At the LC-ωPBE-D3(BJ)/SMD//B3LYP-D4 level, aqueous-phase Si–N bond breaking by H3PO4 in silicon nitride modeled by the Si(NH2)2(OH)-NHSiH3 cluster (3 further explicit waters, etchant at 1 mol/L, associative path) (remark: this method missed its lab check) shows a Gibbs energy of the reactant complex relative to the separated reactants (25 °C) of -17.7 kJ/mol, a Gibbs energy of the first transition state relative to the separated reactants (Si-O forms and 3 H transfers, 25 °C) of -0.6 kJ/mol, a Gibbs energy of the first intermediate relative to the separated reactants (adduct, 25 °C) of -45.1 kJ/mol, a Gibbs energy of the second transition state relative to the separated reactants (H transfer, 25 °C) of -13.2 kJ/mol, a Gibbs energy of the second intermediate relative to the separated reactants (adduct, 25 °C) of -50.0 kJ/mol and a Gibbs energy of the third transition state relative to the separated reactants (Si-N breaks, 25 °C) of -27.6 kJ/mol.
According to ωB97M-V/C-PCM//B3LYP-D4, aqueous-phase Si–N bond breaking by HF in silicon nitride modeled by the Si(NH2)2F-NHSiH3 cluster (3 further explicit waters, etchant at 1 mol/L, associative path) (remark: this method missed its lab check) has a Gibbs energy of the reactant complex relative to the separated reactants (25 °C) of 27.8 kJ/mol, a Gibbs energy of the first transition state relative to the separated reactants (Si-F forms, 25 °C) of 33.4 kJ/mol, a Gibbs energy of the first intermediate relative to the separated reactants (adduct, 25 °C) of -45.1 kJ/mol, a Gibbs energy of the second transition state relative to the separated reactants (Si-O forms, 25 °C) of 8.0 kJ/mol, a Gibbs energy of the second intermediate relative to the separated reactants (adduct, 25 °C) of 4.7 kJ/mol and a Gibbs energy of the third transition state relative to the separated reactants (3 H transfers, 25 °C) of 11.7 kJ/mol.
At the r2SCAN-D4/SMD//B3LYP-D4 level, the oxidative attack of H2O2 on the Ge–Si bond of the GeH(SiH3)2–SiH3 cluster model of SiGe in water (3 further explicit waters, etchant at 1 mol/L, one-step oxidation) (remark: this method missed its lab check) shows a Gibbs energy of the reactant complex relative to the separated reactants (25 °C) of 30.4 kJ/mol, a Gibbs energy of the transition state relative to the separated reactants (Ge-O forms, Si-O forms, Ge-Si breaks, O-O breaks and 4 H transfers, 25 °C) of 88.2 kJ/mol and a Gibbs energy of the product complex relative to the separated reactants (25 °C) of -380.8 kJ/mol.
According to ωB97M-V/SMD//B3LYP-D4, the aqueous oxidation of the Si-H bond of Si-H on the dimer of a nine-atom cage cut from Si(100) and capped with H (a cluster model of silicon) by H2O2 (3 further explicit waters, etchant at 1 mol/L, multistep oxidation) (remark: this method missed its lab check) has a Gibbs energy of the reactant complex relative to the separated reactants (25 °C) of 24.5 kJ/mol, a Gibbs energy of the first transition state relative to the separated reactants (Si-O forms and 2 H transfers, 25 °C) of 111.1 kJ/mol, a Gibbs energy of the intermediate relative to the separated reactants (adduct, 25 °C) of 105.7 kJ/mol, a Gibbs energy of the second transition state relative to the separated reactants (H-O forms, Si-H breaks and O-O breaks, 25 °C) of 139.6 kJ/mol and a Gibbs energy of the product complex relative to the separated reactants (25 °C) of -382.9 kJ/mol.
According to ωB97M-V/C-PCM//B3LYP-D4, the rupture of the Si–Cl bond in SiH3-Cl by hydrolysis in aqueous medium with HF as promoter (3 further explicit waters, etchant at 1 mol/L, associative path) (remark: this method missed its lab check) has a Gibbs energy of the reactant complex relative to the separated reactants (25 °C) of 28.9 kJ/mol, a Gibbs energy of the intermediate relative to the separated reactants (adduct, 25 °C) of 25.2 kJ/mol, a Gibbs energy of the second transition state relative to the separated reactants (Si-Cl breaks and 4 H transfers, 25 °C) of 36.0 kJ/mol and a Gibbs energy of the product complex relative to the separated reactants (25 °C) of 10.1 kJ/mol.
At the DLPNO-CCSD(T)/CBS//B3LYP-D4 plus ωB97M-V/SMD solvation level, aqueous acid attack by H3O⁺ on cluster-modeled SiGe (GeH2(SiH3)-OH) with hydrolytic Ge-O bond rupture (3 further explicit waters, etchant at 1 mol/L, associative path) (remark: this method missed its lab check) shows a Gibbs energy of the reactant complex relative to the separated reactants (25 °C) of 22.9 kJ/mol, a Gibbs energy of the first transition state relative to the separated reactants (Ge-O forms and H transfer, 25 °C) of 38.1 kJ/mol, a Gibbs energy of the intermediate relative to the separated reactants (adduct, 25 °C) of 23.8 kJ/mol and a Gibbs energy of the product complex relative to the separated reactants (25 °C) of 23.0 kJ/mol.
According to PBE0-D3(BJ)/SMD//B3LYP-D4, the aqueous cleavage of the Si-O bond of Si(OH)3-OSO2OH (a cluster model of SiO2 in sulfuric acid) by water (3 further explicit waters, in pure water, associative path) (remark: this method missed its lab check) has a Gibbs energy of the reactant complex relative to the separated reactants (25 °C) of -45.9 kJ/mol, a Gibbs energy of the first transition state relative to the separated reactants (Si-O forms, 25 °C) of -19.2 kJ/mol, a Gibbs energy of the intermediate relative to the separated reactants (adduct, 25 °C) of -22.5 kJ/mol, a Gibbs energy of the second transition state relative to the separated reactants (Si-O breaks and H transfer, 25 °C) of -5.3 kJ/mol and a Gibbs energy of the product complex relative to the separated reactants (25 °C) of -54.1 kJ/mol.
At the PBE0-D3(BJ)/SMD//B3LYP-D4 level, the Si–C bond-breaking reaction of Si(OH)2F-CH2SiH3 (a cluster modeling SiC or SiCO) with HF2⁻ in water (3 further explicit waters, etchant at 1 mol/L, associative path) (remark: this method missed its lab check) shows a Gibbs energy of the reactant complex relative to the separated reactants (25 °C) of 6.1 kJ/mol, a Gibbs energy of the first transition state relative to the separated reactants (Si-F forms and H transfer, 25 °C) of 69.2 kJ/mol, a Gibbs energy of the intermediate relative to the separated reactants (adduct, 25 °C) of 27.7 kJ/mol, a Gibbs energy of the second transition state relative to the separated reactants (Si-C breaks and H transfer, 25 °C) of 140.6 kJ/mol and a Gibbs energy of the product complex relative to the separated reactants (25 °C) of -78.6 kJ/mol.
At the DLPNO-CCSD(T)/CBS//B3LYP-D4 plus ωB97M-V/SMD solvation level, the aqueous cleavage of the Si-Si bond of SiH2(OH)-SiH2BH3⁻ (a cluster model of boron-doped silicon) by HF (3 further explicit waters, etchant at 1 mol/L, associative path) (remark: this method missed its lab check) shows a Gibbs energy of the reactant complex relative to the separated reactants (25 °C) of 24.1 kJ/mol, a Gibbs energy of the intermediate relative to the separated reactants (adduct, 25 °C) of 85.1 kJ/mol, a Gibbs energy of the second transition state relative to the separated reactants (Si-Si breaks and H transfer, 25 °C) of 144.2 kJ/mol and a Gibbs energy of the product complex relative to the separated reactants (25 °C) of -95.0 kJ/mol.
According to PBE0-D3(BJ)/SMD//B3LYP-D4, the splitting of the germanium–hydrogen bond of Ge(SiH3)2F–H (a cluster mimicking SiGe) by the HF2⁻ anion in water (3 further explicit waters, etchant at 1 mol/L, direct path with no adduct) (remark: this method missed its lab check) has a Gibbs energy of the reactant complex relative to the separated reactants (25 °C) of 19.0 kJ/mol, a Gibbs energy of the transition state relative to the separated reactants (2 Ge-F bonds form, Ge-H breaks and H transfer, 25 °C) of 120.7 kJ/mol and a Gibbs energy of the product complex relative to the separated reactants (25 °C) of 7.7 kJ/mol.
At the ωB97M-V/C-PCM//B3LYP-D4 level, the aqueous reaction in which water, with help from H3PO4, splits the Si-N bond of SiH3-NHSiH3 (a molecular model of polysilazane or H-rich nitride) (3 further explicit waters, etchant at 1 mol/L, associative path) (remark: this method missed its lab check) shows a Gibbs energy of the reactant complex relative to the separated reactants (25 °C) of 40.9 kJ/mol, a Gibbs energy of the first transition state relative to the separated reactants (Si-O forms, 25 °C) of 56.0 kJ/mol, a Gibbs energy of the intermediate relative to the separated reactants (adduct, 25 °C) of 38.3 kJ/mol and a Gibbs energy of the product complex relative to the separated reactants (25 °C) of -13.8 kJ/mol.
At the ωB97M-V/SMD//B3LYP-D4 level, Si-N cleavage by F⁻(aq) + NH4⁺(aq) in SiF3-N(SiH3)2 (SiN cluster model) (3 further explicit waters, etchant at 1 mol/L, its parts already together, associative path) (remark: this method missed its lab check) shows a Gibbs energy of the reactant complex relative to the separated reactants (25 °C) of 31.0 kJ/mol, a Gibbs energy of the first intermediate relative to the separated reactants (adduct, 25 °C) of -35.3 kJ/mol, a Gibbs energy of the second transition state relative to the separated reactants (Si-O forms, 25 °C) of -9.7 kJ/mol, a Gibbs energy of the second intermediate relative to the separated reactants (adduct, 25 °C) of -14.4 kJ/mol, a Gibbs energy of the third transition state relative to the separated reactants (H transfer, 25 °C) of 4.2 kJ/mol and a Gibbs energy of the third intermediate relative to the separated reactants (adduct, 25 °C) of -7.4 kJ/mol.